First-principles data

With r2SCAN+D3(BJ)-ATM, we obtain for a neutral B vacancy (next to 2 As and 2 P) in B4PAs2Sb in Pmm2 (64-atom cell) a theoretical widest gap near the Fermi level of 0.553 eV and a theoretical gap between filled and empty levels of 0.000 eV.
With r²SCAN, we obtain for BaSrVO4 in Cmcm a volume of 14.0 Å³/atom.
Calculations on L21 InAu₂Ho with HSE yield a net moment of 0.83 μB/atom.
With r²SCAN, we obtain for the (101̄0) Al₆Zn₃La₂ surface in P6̄2m (6.7 Å film) a mean distance to the nearest neighbour of 2.679 Å, a distance between the film's outermost nuclei of 5.194 Å and a shortest distance between two atoms of 2.550 Å.